Computed values

Formula  Space group  Theory  Remark  E$_{form}$ [eV per atom]  experiment
orthorhombic Ag$_3$Sn  -  PBE+D3(BJ)  doubtful: it includes the strain energy of another functional's geometry  0.0  formation enthalpy -16.8 kJ/mol (298 K)
ordered ZrNCl$_{0.5}$Br$_{0.5}$  R3m  DFT-r2SCAN  doubtful: it includes the strain energy of another functional's geometry  -2.1  -